First-principles data

formula & space group & case & functional & result \\
\hline
trigonal Mg₃Cd₃S₂Se₄ & P3m1 & - & r2SCAN & calculated widest gap near the Fermi level 1.618 eV; calculated gap between filled and empty levels 1.618 eV \\
rhombohedral K₂ScTlI₆ & R3 & neutral Tl-on-I antisite defect (site 1 of 2), calculated in a cell of 30 atoms & PBEsol & calculated widest gap near the Fermi level 1.849 eV; calculated gap between filled and empty levels 0.000 eV \\
orthorhombic Zn₇Se₆Te & Imm2 & neutral Se vacancy (site 2 of 3), calculated in a cell of 28 atoms & r2SCAN & calculated widest gap near the Fermi level 1.235 eV; calculated gap between filled and empty levels 1.235 eV \\
trigonal BaMg₂FeH₈ & P3̄m1 & neutral H vacancy (1-fold site), calculated in a cell of 36 atoms & HSE12 & calculated widest gap near the Fermi level 2.576 eV; calculated gap between filled and empty levels 2.576 eV; net spin moment of the cell 1 μB; largest spin moment on one atom 0.687 μB \\